{"compound": "IrCu2", "space_group": "C2/m", "method": "DFT (r2SCAN)", "DOS(E_F) [per eV per atom]": 0.52}
{"compound": "hexagonal Hf6CuSb2", "space_group": "P-62m, no. 189", "method": "DFT (r2SCAN)", "DOS(E_F) [per eV per atom]": 0.65}